DFT results

Crystal, Case, Functional, Remark, Anharmonic wavenumber (Morse estimate) [cm-1]
amorphous SiO2 slab bearing 4.1 OH per square nanometer of surface, "band of the O-H stretch of hydrogen-bonded OH bonded to Hf and Si (one mode per cell) at the reacting site before the step O-H* + O-Hf(OH)3* → (O)2Hf(OH)2* + H2O (earlier: HfCl4 binds at O-H and loses Cl as HCl, then H2O replaces the grafted group's Cl with OH, releasing HCl (three times)), supercell cross-section 1.5 nm²", r2SCAN+rVV10, "such values missed their lab check in r2SCAN+rVV10; one small patch, and a learned potential made the glass; rough for a hydrogen-bonded group", 3265